First-principles data

With DD-PBE0 on HSE06 geometries, we obtain for a W–Sc defect pair (W$_{Hf}$–Sc$_{Hf}$) in monoclinic HfO$_{2}$ (charge +2, spin 1/2, about C1 symmetry, nucleus: Hf with 7 O at 2.03 to 2.20 Å, 2.14 Å from the atom with the most spin) (remark: the isotropic part lacks core polarization) an A$_{iso}$(¹⁷⁷Hf) of -18.2 MHz and a dipolar ¹⁷⁷Hf hyperfine coupling constant T (A∥ = a$_{iso}$ + 2T) of -0.77 MHz.